Q: What does ωB97X-D3(BJ) give for gaseous α-terpinene⁺ (doublet, cation of: 1-isopropyl-4-methyl-1,3-cyclohexadiene)?
A: The Hirshfeld charge per CH2 group is 0.12 e, the minimum Hirshfeld spin population on a single CH3 group is 0.01, the highest CH3 group spin population (Hirshfeld) is 0.06, the lowest Hirshfeld spin population on one C atom that bears no H is 0.25, the highest Hirshfeld spin population on one C atom that bears no H is 0.26 and the minimum Hirshfeld spin population on a single CH group is 0.02.

Task: estimate the ωB97X-D3(BJ) result for gaseous c-C3H6 (name: cyclopropane).
Answer: Hirshfeld charge per CH2 group 0.00 e

Task: estimate the ωB97X-D3(BJ) result for gaseous C2H4 (name: ethylene).
Answer: Hirshfeld charge per CH2 group 0.00 e